DFT results

Within PBEsol, tetragonal CsTlSe2 in I4/mcm is found to have a bulk modulus B of 19 GPa.
Within PET-OMat-S+D3(BJ) (machine-learned potential), VP2S6 in R3 is found to have a bulk modulus B of 21 GPa.
Within PBEsol, tetragonal Au4Cu in I4/mmm is found to have a bulk modulus B of 174 GPa.
tetragonal Ta2MoMn in P4/mmm was studied in MACE-MPA-0 (machine-learned potential), where its bulk modulus B equals 281 GPa.
Within PET-OMat-S (machine-learned potential), tetragonal WRu3SiGe in I4/mmm is found to have a bulk modulus B of 252 GPa.
Al2SeSCl2 in Pm was studied in r²SCAN+D3(BJ), where its bulk modulus B equals 27 GPa.
monoclinic Zr5Ta3Co2Ni2 in Cm was studied in EAM (force field), where its bulk modulus B equals 151 GPa.
trigonal RbCdInI6 in P312 was studied in r²SCAN, where its bulk modulus B equals 11 GPa.
Within MACE-MPA-0 (machine-learned potential), CaNi2Cu4 in I4/mmm is found to have a bulk modulus B of 104 GPa.
monoclinic Ge6Sn3SiC6 in Pm was studied in PET-OMat-S+D3(BJ) (machine-learned potential), where its bulk modulus B equals 119 GPa.
orthorhombic La3PAs2 in Immm was studied in SevenNet-l3i5 (machine-learned potential), where its bulk modulus B equals 68 GPa.
Within PET-MAD-S 1.6 (machine-learned potential), tetragonal Sc3AgIn2 in P4/mmm is found to have a bulk modulus B of 71 GPa.
tetragonal ScMnSi in P4/nmm was studied in PBEsol, where its bulk modulus B equals 120 GPa.
hexagonal ordered ScTe0.5S0.5 in P63/mmc was studied in PBEsol, where its bulk modulus B equals 90 GPa.
tetragonal SrAc2S2H4 in I4/mmm was studied in PBEsol, where its bulk modulus B equals 62 GPa.
Within PET-OMat-S (machine-learned potential), rhombohedral Ta3Mo4 in R-3m is found to have a bulk modulus B of 229 GPa.